Calculated properties

[DFT-PBE] TaSi4C5 (P3m1): density of electronic states g(E) within roughly 0.4 eV on either side of the Fermi level = 0.219 states/eV per atom
[AM05] NiPtSi2 (Pm), point defect Ge(Si) (next to 2 Ni, 4 Pt and 5 Si), Ge doping level: 16.7%: density of electronic states g(E) within roughly 0.4 eV on either side of the Fermi level = 0.302 states/eV per atom
[DFT-PBE] GaAs (P-3m1), point defect Sn(Ga), 1-in-18 replacement: density of electronic states g(E) within roughly 0.4 eV on either side of the Fermi level = 0.473 states/eV per atom
[DFT-PBE] RhAg (P4/mmm): density of electronic states g(E) within roughly 0.4 eV on either side of the Fermi level = 1.288 states/eV per atom, DOS spin polarization near EF = -21.53 %, max. atomic spin moment ms = 0.527 Bohr magnetons